{"formula": "C8H6S2", "sg": "P21/c", "case": "+1.5% uniaxial strain along [001], other dimensions held", "xc": "DD-r2SCANH", "calculated direct band gap [eV]": 4.890}